DFT results

Q: What does HSEsol give for Al₂MgTe₄ [R3̄m, rhombohedral]?
A: The net magnetization is 0.0 Bohr magnetons per atom.

Q: What does DFT (PBE) give for δ-Ga₃Ni₅?
A: The theoretical bandgap is 0.0 eV.

Q: What does r²SCAN+rVV10 give for CsO₃Pt₂ [R3̄m, rhombohedral]?
A: The net magnetization is 0.0 Bohr magnetons per atom.

Task: estimate the r²SCAN+rVV10 result for half-Heusler BiCoZr.
Answer: theoretical density 10.20 g/cm³, E_hull (compound itself excluded from the hull) -93 meV per atom and E_coh 4.94 eV per atom

Task: estimate the DFT (PBE) result for HSi₉ [P3̄m1, trigonal].
Answer: mean atomic volume 20 Å^3/atom

Task: estimate the r²SCAN+rVV10 result for HfLi₂Se₄Tl₂ [P4₂/nnm, tetragonal].
Answer: mean atomic volume 27 Å^3/atom

Q: What does rev-vdW-DF2 give for AuKO [I4/mmm, tetragonal]?
A: The mean atomic volume is 22 Å^3/atom.

Q: What does r2SCAN meta-GGA give for LiPPd₂ [Fm3̄m, cubic]?
A: The heat of formation is -0.5 eV per atom.

Task: estimate the r2SCAN meta-GGA result for BLiOs [Pnma, orthorhombic] (nonmagnetic calculation).
Answer: bulk modulus 178 GPa

Task: estimate the r2SCAN meta-GGA result for BaI₄STl₄ [I4/mmm, tetragonal].
Answer: mean atomic volume 41 Å^3/atom

Q: What does r²SCAN+rVV10 give for F₅OV₂ [P1, triclinic]?
A: The heat of formation is -3.2 eV per atom.

Task: estimate the r2SCAN meta-GGA result for KO₆TaW [R3, rhombohedral].
Answer: heat of formation -2.6 eV per atom

Q: What does HSE06 hybrid DFT give for vaterite CCaO₃ (Ama2 model)?
A: The theoretical smallest direct band-gap energy Eg,dir is 7.05 eV, the theoretical density is 2.66 g/cm³ and the E_hull (compound itself excluded from the hull) is 48 meV per atom.
Experiment gives CCaO3 (calcite, R-3c) a density of 2.71 g/cm³ (at STP).

Q: What does HSE06 hybrid DFT give for Bi₃Cl₄O₄Sm [Pmm2, orthorhombic] (remark: 4f levels left out)?
A: The theoretical bandgap is 3.8 eV.

Task: estimate the r2SCAN meta-GGA result for Np₂Pt₃Si₄ [Cmcm, orthorhombic].
Answer: largest local moment 3.75 μB, magnetization 0.00 T, Fermi-level spin polarization magnitude 0.0 % and energy by which FM order is favored over the best competing order -69 meV per magnetic atom

Task: estimate the HSE06 hybrid DFT result for tetragonal CsO₄Re [I4₁/amd, tetragonal].
Answer: theoretical bandgap 5.7 eV

Q: What does PBEsol+DMFT at 600 K, paramagnetic give for Sr2NiSbO6 [I4/m] (double counting: following, kelvin: 600)?
A: The paramagnetic DFT+DMFT gap is 0.0 eV, the max. long-lived local moment mz (DMFT, PM phase) is 1.0 μB and the maximum instantaneous local moment along a single axis (DMFT) is 1.37 μB.

Q: What does r2SCAN meta-GGA give for BBe₃Co₄ [Im3̄m, cubic]?
A: The heat of formation is -0.2 eV per atom.

Task: estimate the a study of an altermagnet's splitting in HSE06 (with r²SCAN's k-mesh correction) result for SrReOF4 [C2/c].
Answer: average altermagnetic splitting ⟨ΔE⟩ from HSE06 0.006 eV

Task: estimate the r2SCAN meta-GGA result for CoNiO₂ [P4/mmm, tetragonal].
Answer: theoretical smallest direct band-gap energy Eg,dir 1.44 eV

Q: What does DFT (PBE) give for In₂S₄Zn [C2/m, monoclinic]?
A: The theoretical density is 4.70 g/cm³, the E_hull (compound itself excluded from the hull) is 122 meV per atom and the E_coh is 3.09 eV per atom.
Experimentally, In2S4Zn ((III)a layered polytype, R3m) has a density of 4.42 g/cm³.

Task: estimate the r2SCAN meta-GGA result for O₅PV [P4/n, tetragonal].
Answer: net magnetization 0.0 Bohr magnetons per atom

Q: What does r2SCAN meta-GGA give for LuO₄Rb₂Y [P2/m, monoclinic]?
A: The net magnetization is 0.0 Bohr magnetons per atom.

Task: estimate the r2SCAN meta-GGA result for Na2BiO3 [C2].
Answer: theoretical density 6.09 g/cm³, E_hull (compound itself excluded from the hull) 11 meV per atom and E_coh 3.66 eV per atom